Hf_Zn near the a-HfO2/a-InGaZn4O7 interface, a-HfO2 side, 0.2 Å from interface 1, site with 4 O nearest neighbors by HISS (remark: one site in one model; shallow levels aren't counted) -> stable charge state across the a-InGaZn4O7 band gap 2 e